Simulation summary

Within LAK on r2SCAN geometries, a Zn atom (bonded to 4 O at 1.92 to 2.05 Å) in amorphous InGaZnO4 with a low mass density of 4.75 g cm⁻³ (melt-quench model no. 6, without defects) (remark: such values missed their lab check; a learned potential made the glass) is found to have a zinc-67 quadrupolar coupling C_Q of 21.4 MHz.
Within LAK on r2SCAN geometries, a Zn atom (bonded to 4 O at 1.93 to 2.13 Å) in amorphous ternary oxide containing indium and zinc in a mole ratio of 2 to 1 (melt-quench model no. 2, without defects) (remark: such values missed their lab check; a learned potential made the glass) is found to have a zinc-67 quadrupolar coupling C_Q of -28.8 MHz.
Within HSE06 on r2SCAN geometries, a Zn atom (bonded to 4 O at 1.99 to 2.09 Å) in amorphous ternary oxide containing indium and zinc in a mole ratio of 1 to 5 (melt-quench model no. 1, without defects) (remark: such values missed their lab check; a learned potential made the glass) is found to have a zinc-67 quadrupolar coupling C_Q of 28.8 MHz.
A Zn atom (bonded to 5 O; 3.67 Å from the defect) at an O vacancy holding one H (charge +1; as H on metal; the missing O was bonded to 2 Ga and 1 Zn; nearest metals Zn at 1.9 Å, Ga at 1.9 Å, Ga at 1.9 Å, Ga at 3.2 Å and Ga at 3.4 Å) in amorphous In-Ga-Zn-O (In:Ga:Zn = 1:1:4) was studied in r²SCAN (remark: such values missed their lab check; a learned potential made the glass), where its zinc-67 quadrupolar coupling C_Q equals -3.5 MHz and its EFG tensor asymmetry equals 0.21.